First-principles data

formula  space group  theory  result
ZrMoZn4  F-43m  r2SCAN  nearest neighbours (Zn–Zn) 2.50 Å; nearest neighbours (Mo–Zn) 2.94 Å; nearest neighbours (Zr–Zn) 2.95 Å
ScIrTe  F-43m  r2SCAN  bulk modulus 133 GPa